Simulation summary

Si0.5Ge0.5(100)-(2×1), with one H on each dimer atom, then modified (added HCl: 1.6 per nm²), recoil ejection of H from the surface, kick along the outward normal to the H atom, which has 1 H-Ge bond to the surface and lies 0.49 Å below the highest atom, 1.22 nm² cell at 0 K by r²SCAN => length of its H-Ge bond to the surface (before the kick) 1.54 Å, Bader charge of the kicked H (before the kick) -0.26 e